Simulation summary

compound; symmetry; case; theory; remark; result
MoSi₂–N–MoSi₂ sandwich with C11b-structure (110) leads and 2.8 interlayer atoms per nm²; -; stack order bottom → top, close-packed rows ∥; DFT-r2SCAN; an idealized interface; "q_Bader(N), interlayer average -2.28 e; minimum N-Si internuclear distance 1.80 angstrom; minimum N-Mo internuclear distance 2.04 angstrom"
O-site vacancy in the amorphous phase of InGaZnO₄; -; 168-atom cell, configuration 2; HISS; "a learned potential made the glass; not checked against measurements"; (+2/0) charge transition level below the conduction band minimum, between the most stable site of each charge state -0.01 eV
bare Ru(0001); -; "reaction Ru(chd)(CO)3 → Ru(chd)(CO)2* + CO* (Ru(chd)(CO)3 = tricarbonyl(1,3-cyclohexadiene)ruthenium) at a full inhibitor layer of acetylacetone (enol) (bound by Hacac → C5H7O2* + ½ H2; 2.5 per nm²), 1.57 nm² cell"; optB88-vdW//r2SCAN+rVV10; "not checked against measurements; the inhibitors move aside, over an unknown barrier; the top may be a constrained point on the way into the layer"; "apparent barrier (transition state vs. separated reactants) 0.37 eV; change in transition-state energy on inhibition, inhibited minus uninhibited, most favourable site on each surface 3.59 eV"
Ta; Im3̄m; diffusion of Ta-site Mn via Ta vacancies, path: the lowest for long-range travel; DFT-PBEsol; this method missed its lab check; "migration volume (positive if pressure raises the barrier) 3.4 Å3; minimum ∂Em/∂ε_biax over orientations, (110) plane, tensile strain positive -54 meV/%; highest slope of migration energy vs. tensile biaxial strain in the (110) plane among hop orientations -29 meV/%; strain coefficient of the migration energy under uniaxial tension along [100] -11 meV/%"
single interstitial Ru atom in a-HfSiO₄; -; charge state +1, EF at midgap, averaged over the lowest-energy site of each cell; DFT-r2SCAN; "not checked against measurements; a learned potential made the glass"; "formation energy in the Ru-rich limit (bulk Ru reference) 3.15 eV; incorporation energy relative to an isolated Ru atom -3.12 eV"
amorphous In-Ga-Zn oxide (In:Ga:Zn = 3:2:1); -; "O atom (bonded to 3 In and 1 Ga; 3.84 Å from the defect) at interstitial H (charge +1; as a hydroxyl; nearest metals Ga at 2.4 Å, In at 2.6 Å, In at 2.9 Å, In at 2.9 Å and In at 3.1 Å)"; DFT-r2SCAN; "not checked against measurements; a learned potential made the glass; includes a lasting rearrangement of the glass; without the cell's charged background, about 0.2 eV higher per unit of positive charge; with the core hole its sign may differ"; "O 1s binding energy shift in the initial-state approximation, relative to the O mean in the pristine film -0.55 eV; initial-state O 1s core-level binding energy shift relative to the same atom in the defect-free structure 0.06 eV"
amorphous Si₃N₄ with surface densities of 4.3 NH₂ and 4.3 NH per nm²; -; "bis(ethylcyclopentadienyl)ruthenium adsorbed on a full inhibitor layer of pivalic acid (bound by tBuCOOH + NH2* → C5H9O2* + NH3; 3.4 per nm²), A = 1.16 nm² per cell"; transition-state theory on HSE06-D3(BJ)//r2SCAN+rVV10; "not checked against measurements; one patch of a glass that a learned potential made; the slab has a lower form; with estimated vibrations"; log10[k_des,mol (s⁻¹)] at 150 °C 12.0
bare W(110); -; "reaction HfCp(NMe2)3 → C11H22HfN3* + H* (by C-H scission; HfCp(NMe2)3 = (cyclopentadienyl)tris(dimethylamido)hafnium) at a full inhibitor layer of methanesulfonic acid (bound by MeSO3H → CH3SO3* + ½ H2; 6.1 per nm²), 1.48 nm² cell, gas at 10 Pa"; transition-state theory on r2SCAN+rVV10; "not checked against measurements; an inhibitor lifts off the surface, over an unknown barrier; an unconfirmed saddle; includes a rearrangement of the surface; the inhibitors move aside, over an unknown barrier; with estimated vibrations"; "Arrhenius activation energy Ea with the adsorbed state as initial state, T = 250 °C 1.35 eV; log10 of the forward prefactor in s⁻¹ at 250 °C, with the adsorbed state as the initial state 8.2; decadic logarithm of the rate coefficient in s⁻¹ for reaction out of the adsorbed state at 250 °C -4.8; log10 of the reaction probability per surface collision at 250 °C -16.8"
nitrogen substituting for oxygen in amorphous In₂O₃; -; fourfold oxygen site, In–O bonds of 2.06, 2.08, 2.19 and 2.24 Å before substitution, εF at the CBM, ½N₂ and ½O₂ as references; HSE06 (relaxed in HSE06); "a learned potential made the glass; not checked against measurements, and a related check on crystals missed; one site in one model"; "formation energy at charge +1 5.56 eV; formation energy at charge 0 5.16 eV; formation energy at charge -1 4.40 eV"
gas-phase reaction Al(dmap)Cl2 → AlHCl2 + CH3N(CH3)CH2C(CH3)O; -; dmap: 1-dimethylamino-2-propoxide; PBE0-D3(BJ); "the same calculation in ωB97M-V missed its lab check on main-group barriers; the saddle lies below the separated products"; "enthalpy barrier at 298 K for one step 239.6 kJ mol⁻¹; activation entropy of an individual reaction step at 298 K and 1 bar 4 J/(mol K)"
the second intermediate in the aqueous cleavage of the Si-Si bond of Si(OH)-Si under the dimer of a nine-atom cage cut from Si(100) and capped with H (a cluster model of silicon) by HF; -; "3 further explicit waters, etchant at 1 mol/L, associative path; at this point: with the bond broken and a new group on the center"; B3LYP-D4/C-PCM; -; "Si–Si_LG distance (LG: leaving group) 3.962 angstrom; length of the new Si-F bond 1.637 angstrom; angle subtended at the central atom by the added group and the leaving group 152 deg"
gas-phase dissociation Rh(hfac)(cod)⁺ → Rh(hfac) + cod⁺; -; cod: 1,5-cyclooctadiene, hfac: hexafluoroacetylacetonato; ωB97M-V//ωB97X-D3(BJ); "not checked against measurements; a ground state's spin is unsure"; ΔE of dissociation at 0 K 4.62 eV